Compound; Symmetry; Case; Theory; Remark; Result
La8Ge3AsTe4; R-3m; -; DFT (LDA); -; D(E) averaged from about 0.4 eV below to about 0.4 eV above EF 0.271 states/eV per atom
Ag8SbAsP; C2; -; DFT (LDA); -; D(E) averaged from about 0.4 eV below to about 0.4 eV above EF 0.250 states/eV per atom
PtNi3Pd2Si4; Amm2; -; DFT (r2SCAN); -; "isotropic aggregate VS 2.498 km/s; θD from elastic constants 360.5 K"
1T-TiS2; -; Fe replacing Ti, 1-in-9 replacement; MS0; doubtful: it includes the strain energy of another functional's geometry; substitutional energy 3.72 eV
SrCrNiP2; I-4m2; Co substituting for Cr, 1 in 5; DFT (PBEsol); -; substitutional energy -0.39 eV
Hf5Si3; P63/mcm; -; TASK; -; D(E) averaged from about 0.4 eV below to about 0.4 eV above EF 0.397 states/eV per atom
LuFrO2; P63/mmc; neutral Fr monovacancy, 32 atoms per supercell; DFT (r2SCAN); doubtful: the moment doesn't fit the electron count, so bands are partly filled on this k-mesh; "calculated largest energy gap near the Fermi level 3.048 eV; calculated energy gap between occupied and unoccupied states 0.000 eV"
SnGeO3; R-3; -; rVV10; doubtful: differences from other cells or methods may come from unequal k-meshes, smearings or other settings; mh* (harmonic average over directions) 0.631 m0
Mn11Si5; Pm-3m; neutral Si antisite on the Mn site (next to 3 Mn and 5 Si), Si-rich environment, 32 atoms per supercell; DFT (PBEsol); doubtful; formation energy E_f 0.33 eV
Al3Ga4Sb7; P1; Zn replacing Al (site 1 of 2), 1-in-6 replacement; hybrid DFT (HSE06); -; "calculated largest energy gap near the Fermi level 1.045 eV; calculated energy gap between occupied and unoccupied states 0.000 eV"
MoSi2-type PdTi2; I4/mmm; Sc replacing Ti, 1-in-18 replacement; DFT (r2SCAN); -; "length of lattice vector a 3.112 angstrom; unit-cell parameter c 9.978 angstrom; doped-site bond distance d_avg, averaged over the 14 nearest neighbours 2.975 angstrom; volume change per atom 1.099 %"
V2CGe; R3m; -; vdW-DF2; -; D(E) averaged from about 0.4 eV below to about 0.4 eV above EF 0.684 states/eV per atom